DFT results

clean TiN(100), surface Ti atom (bonded to 5 N, and to F of the adsorbate; 0.1 Å below the adsorbate-free surface's top heavy atom; one of 2 alike) beside intact adsorbed CH2F2, areal coverage of 0.86 per square nanometer; r²SCAN ΔSCF on r²SCAN+rVV10 geometries (remark: its lab check passed, but had no case like this); Ti 2p3/2 binding energy shift relative to the substrate peak: 0.09 eV; initial-state component of the Ti 2p3/2 binding energy shift with respect to the substrate line: 0.16 eV; final-state term of ΔE_B(Ti 2p3/2) relative to the substrate peak: -0.07 eV
clean anatase TiO2(101) surface, surface Ti atom (bonded to 5 O, and to Cl of the adsorbate; 0.8 Å below the adsorbate-free surface's top heavy atom) beside intact adsorbed SiMe3Cl, areal coverage of 0.86 per square nanometer; r²SCAN ΔSCF on r²SCAN+rVV10 geometries (remark: its lab check passed, but had no case like this; at best metastable, as a reacted form is lower; less sure for a transition metal in a compound); Ti 2p3/2 binding energy shift relative to the substrate peak: -0.06 eV; initial-state component of the Ti 2p3/2 binding energy shift with respect to the substrate line: -0.24 eV; final-state term of ΔE_B(Ti 2p3/2) relative to the substrate peak: 0.18 eV